We ran HSE06 hybrid DFT on tetragonal CuCoSe₂ (copper cobalt selenide) (P4̄m2) (remark: not the ground state) and found that its electronic DOS in a window of about ±0.2 eV centered on the Fermi energy is 0.417 states/eV per atom, its near-E_F spin polarization is 4.69 % and its maximum site-projected spin moment is 2.488 Bohr magnetons.
We ran N12 on Co3CuInSn (P3m1) and found that its electronic DOS in a window of about ±0.2 eV centered on the Fermi energy is 0.593 states/eV per atom.
We ran WC on cubic SrTaO₃ (strontium tantalum oxide) (Pm3̄m) (keeping the SrVO₃ lattice) and found that its electronic DOS in a window of about ±0.2 eV centered on the Fermi energy is 0.185 states/eV per atom.
When Hf2Ta2C3 (C2/m) is calculated with r2SCAN meta-GGA, the electronic DOS in a window of about ±0.2 eV centered on the Fermi energy is 0.273 states/eV per atom.
When orthorhombic Ta-Co-Ag compound TaCoAg (Cmcm) (+1.6% strain applied along the [010] axis) is calculated with r2SCAN meta-GGA, the electronic DOS in a window of about ±0.2 eV centered on the Fermi energy is 0.563 states/eV per atom, the ΔE vs. the undeformed cell is 1.653 meV atom⁻¹ and the axial stress under uniaxial loading (tensile positive) is 2.298 GPa.
When orthorhombic Ba₂ZnPBi (Cmc2₁) (keeping the Ba₂ZnAsBi lattice) is calculated with SG4, the electronic DOS in a window of about ±0.2 eV centered on the Fermi energy is 0.283 states/eV per atom.
We ran r2SCAN meta-GGA on orthorhombic Zn-Sn compound Zn₃Sn₅ (Pmmm) (remark: doubtful) and found that its electronic DOS in a window of about ±0.2 eV centered on the Fermi energy is 0.389 states/eV per atom.
We ran GGA-PBEsol on Nb3Mo2Ru5 (P4/mmm) and found that its electronic DOS in a window of about ±0.2 eV centered on the Fermi energy is 1.129 states/eV per atom.
We ran optB88-vdW on γ-Nb4N3 (I4/mmm) (+6.75% shear strain between [001] and [100]) and found that its electronic DOS in a window of about ±0.2 eV centered on the Fermi energy is 0.382 states/eV per atom.
We ran GGA-PBEsol on monoclinic Pd-Pt compound PdPt₆ (C2/m) and found that its electronic DOS in a window of about ±0.2 eV centered on the Fermi energy is 1.788 states/eV per atom.
When tetragonal Sc₂Ti₂BiSb (scandium titanium bismuth antimonide) (I4mm) is calculated with TPSS, the electronic DOS in a window of about ±0.2 eV centered on the Fermi energy is 1.151 states/eV per atom.
When tetragonal Nb-Ti compound Nb₇Ti (I4/mmm) is calculated with GGA-PBEsol, the electronic DOS in a window of about ±0.2 eV centered on the Fermi energy is 1.628 states/eV per atom, the modulus of rigidity (Hill average) is 26.57 GPa, the isotropic Young's modulus in the Voigt–Reuss–Hill (VRH) scheme is 75.82 GPa, the elastic stiffness coefficient c11 is 209.9 GPa, the elastic stiffness coefficient c12 is 173.4 GPa and the elastic stiffness coefficient c13 is 135.2 GPa.
We ran DFT-LDA on rhombohedral Mg-V-Rh compound Mg₃VRh₄ (R3̄m) and found that its electronic DOS in a window of about ±0.2 eV centered on the Fermi energy is 0.436 states/eV per atom.
When HfMoS3Te (P3m1) is calculated with DFT-LDA, the electronic DOS in a window of about ±0.2 eV centered on the Fermi energy is 0.432 states/eV per atom.
We ran DFT-LDA on monoclinic Nb₂MoTe₆ (niobium molybdenum telluride) (C2/m) (remark: doubtful) and found that its electronic DOS in a window of about ±0.2 eV centered on the Fermi energy is 0.351 states/eV per atom.
We ran HISS on Pu2Pt2Ge (P4/mbm) (remark: not the ground state) and found that its electronic DOS in a window of about ±0.2 eV centered on the Fermi energy is 0.386 states/eV per atom, its near-E_F spin polarization is 25.34 % and its maximum site-projected spin moment is 4.715 Bohr magnetons.